{"compound": "monoclinic SrGa2Ge2O8", "space_group": "No. 15", "system": "compare: structure", "method": "RPBE against the same structure relaxed again", "DFT-RPBE total energy minus that of the lower structure reported for this attempt [meV atom⁻¹]": 18}
{"compound": "rock-salt ZrN", "space_group": "No. 225", "system": "compare: structure", "method": "RPBE against the same structure relaxed again", "DFT-RPBE total energy minus that of the lower structure reported for this attempt [meV atom⁻¹]": 5}